r²SCAN predicts that Ga incorporated on the Mo sublattice in A15 trimolybdenum silicide (Pm3̄n) (on 1 of 24 sublattice sites) has a density of electronic states g(E) within roughly 0.4 eV on either side of the Fermi level of 0.477 states/eV per atom.